{"formula": "GeSi₂O₆", "sg": "C2, no. 5", "case": "-3% uniaxial strain along [100]", "xc": "DFT (PBE)", "remark": "doubtful", "hole effective mass (harmonic mean over directions) [m0]": 4.359}
{"formula": "Na₂Zn₂CSe", "sg": "P4mm, no. 99", "case": "+2.4% uniaxial strain along [001]", "xc": "DFT (PBEsol)", "hole effective mass (harmonic mean over directions) [m0]": 0.778, "elastic strain energy [meV per atom]": 0.463, "uniaxial stress (+ tensile, − compressive) [GPa]": 0.791}
{"formula": "NaIO₂H₂", "sg": "Cmcm, no. 63", "xc": "LAK", "remark": "doubtful", "hole effective mass (harmonic mean over directions) [m0]": 1.117}
{"formula": "SnGeSe₄", "sg": "I-4, no. 82", "case": "-0.75% biaxial strain in the (001) plane", "xc": "MS2", "hole effective mass (harmonic mean over directions) [m0]": 0.512, "elastic strain energy [meV per atom]": 0.155, "average in-plane stress (tensile positive) [GPa]": -0.071}
{"formula": "MgCdTi₂O₆", "sg": "R3, no. 146", "case": "-1.2% uniaxial strain along [1-100]", "xc": "DFT (PBE)", "hole effective mass (harmonic mean over directions) [m0]": 1.524, "elastic strain energy [meV per atom]": 1.133, "uniaxial stress (+ tensile, − compressive) [GPa]": -2.526}
{"formula": "PbFe₂HfO₆", "sg": "R3, no. 146", "xc": "mBJ", "remark": "doubtful", "hole effective mass (harmonic mean over directions) [m0]": 2.496}
{"formula": "Ge3Si7", "sg": "R3m", "xc": "DFT-LDA", "hole effective mass (harmonic mean over directions) [m0]": 0.176}
{"formula": "BiSbSe₃", "sg": "R3m, no. 160", "xc": "r2SCAN+D4", "hole effective mass (harmonic mean over directions) [m0]": 0.288}
{"formula": "BaSrO₂", "sg": "R-3m, no. 166", "case": "-4.5% biaxial strain in the (0001) plane", "xc": "r2SCAN meta-GGA", "hole effective mass (harmonic mean over directions) [m0]": 1.171, "elastic strain energy [meV per atom]": 39.54, "average in-plane stress (tensile positive) [GPa]": -7.741}
{"formula": "cubic barium calcium tungsten oxide", "xc": "DFT (PBEsol)", "remark": "doubtful", "hole effective mass (harmonic mean over directions) [m0]": 1.675}
{"formula": "Hf₂N₂S", "sg": "P-3m1, no. 164", "xc": "TPSS", "hole effective mass (harmonic mean over directions) [m0]": 0.409}
{"formula": "Cs2Au2I3Cl3", "sg": "Fmm2", "case": "-2.4% uniaxial strain along [001]", "xc": "DFT (PBE)", "hole effective mass (harmonic mean over directions) [m0]": 0.229, "uniaxial stress (+ tensile, − compressive) [GPa]": -0.378}